a rearranged form of hydroxylated hexagonal La2O3(0001), with OH, after adsorbing 3.3 HCl per nm², 1.20 nm² cell by HSE06//r2SCAN+rVV10 (remark: a rebuilt layer, which a real surface needn't reach) -> ΔE_vac vs. the unmodified surface (referenced to the potential deep in the slab) 2.28 eV
reconstructed clean β-Si₃N₄(0001) surface after replacement of 1.3 N atoms per nm² with 3 Cl each, lateral cell area of 1.50 nm² by RPBE//r2SCAN+rVV10 (remark: a rebuilt layer, which a real surface needn't reach) -> ΔE_vac vs. the unmodified surface (referenced to the potential deep in the slab) 0.31 eV
rearranged variant of OH/a-SiO₂ after 4.1 F-for-OH substitutions per nm², lateral cell area of 1.45 nm² by HSE06//r2SCAN+rVV10 (remark: a rebuilt layer, which a real surface needn't reach; one patch of a glass that a learned potential made) -> ΔE_vac vs. the unmodified surface (referenced to the potential deep in the slab) 0.96 eV
TiO₂(110) (rutile, initially clean) + 5.2 HBr(ads) per nm², lateral cell area of 1.15 nm² by RPBE//r2SCAN+rVV10 (remark: sensitive to the slab's thickness) -> ΔE_vac vs. the unmodified surface (referenced to the potential deep in the slab) 0.24 eV
AlN(0001) surface with 3/4 ML NH₂ and 1/4 ML NH₃ atop Al, after substitution of Br for 3.0 NH₂ per nm², lateral cell area of 1.00 nm² by r2SCAN+rVV10 (remark: a rebuilt layer, which a real surface needn't reach; the polar slab has an unscreened field) -> ΔE_vac vs. the unmodified surface (referenced to the potential deep in the slab) 1.63 eV
hydroxylated α-phase Al₂O₃(0001) with 15.3 bridging OH per nm², after replacing 15.3 OH per nm² with Cl, lateral cell area of 1.37 nm² by rev-vdW-DF2//r2SCAN+rVV10 (remark: a rebuilt layer, which a real surface needn't reach) -> ΔE_vac vs. the unmodified surface (referenced to the potential deep in the slab) 2.44 eV
Si₀.₅Ge₀.₅(100)-(2×1):Cl surface (one Cl on each dimer atom) with 19.6 O per nm² then adsorbed, lateral cell area of 1.23 nm² by HSE06//r2SCAN+rVV10 (remark: a rebuilt layer, which a real surface needn't reach; one random arrangement of the alloy; r2SCAN+rVV10 missed its lab check on level shifts) -> ΔE_vac vs. the unmodified surface (referenced to the potential deep in the slab) -0.43 eV
HCl-dosed m-HfO₂(1̄11), initially clean, at an uptake of 3.1 HCl nm⁻², lateral cell area of 1.31 nm² by HSE06//r2SCAN+rVV10 (remark: a rebuilt layer, which a real surface needn't reach) -> ΔE_vac vs. the unmodified surface (referenced to the potential deep in the slab) 0.77 eV